Simulation summary

Q: What does r2SCAN with HSE06's shift give for Si42N50O8 glass (2.878 g/cm3) (remark: a learned potential made the glass; this method failed a lab check: refractive index)?
A: The refractive index at 633 nm is 2.014.